DFT results

compound, case, theory, remark, defect segregation energy with respect to bulk RuAl (negative = bound) [eV]
migration of the ruthenium self-interstitial along the Σ3 (111) symmetric grain boundary ([1-10] tilt axis) in CsCl-type RuAl, -, RPBE, not checked against measurements, -3.92
diffusion of the Ru vacancy along the coincidence interface of RuAl(110) with Ta-terminated WC-type TaN(0001), "lattices matched 6:10 by surface cells, in-plane rotation 24.7°, TaN lattice strained to fit by 1.6% and -0.5%", r²SCAN, this method missed its lab check; an idealized interface, -0.23